mTASK gives orthorhombic Al1 Ga6 P1 Sb6 (Imm2, no. 44) a computed band gap E<sub>g</sub> of 1.07 eV.
PBEsol predicts that monoclinic Co1 Cu1 Mo1 (P2<sub>1</sub>/m, no. 11) (on the lattice of MoIrCo) has a density of electronic states g(E) within roughly 0.2 eV on either side of the Fermi level of 0.675 states/eV per atom.
PBEsol gives trigonal Bi1 Br6 Cd1 Cs1 (P-31c, no. 163) a reciprocal of the direction-averaged inverse hole effective mass of 6.352 m0.
AM05 predicts that rhombohedral Al1 O6 Y3 (R3, no. 146) (at 9 GPa) (remark: doubtful) has a reciprocal of the direction-averaged inverse hole effective mass of 2.071 m0.
r2SCAN predicts that cubic Ba3 Bi1 O1 (Pm-3m, no. 221) (+1% biaxial strain in the (111) plane) has a unit-cell edge length a of 5.467 Å, a theoretical density of 6.475 g/cc, an average nearest-neighbour interatomic distance of 2.955 Å, a shortest O–X distance (X in the first shell) of 2.733 Å, a longest O–X distance (X = first-shell neighbor) of 2.733 Å and a strain perpendicular to the (111) plane of -0.725 %.
PBEsol gives orthorhombic Fe5 Ni7 (Cmmm, no. 65) a lowest optical phonon frequency at Γ (imaginary shown as negative) of 98.58 cm-1.
PET-OMat-S (machine-learned potential) predicts that orthorhombic Al1 Cu2 Ni2 Rh1 (Imm2, no. 44) (remark: without LO-TO splitting) has a highest-frequency Γ mode without LO–TO splitting of 412 cm-1.
LDA predicts that Nb8AlCo3Mo4 (Pm-3m) has a computed band gap E<sub>g</sub> of 0.00 eV.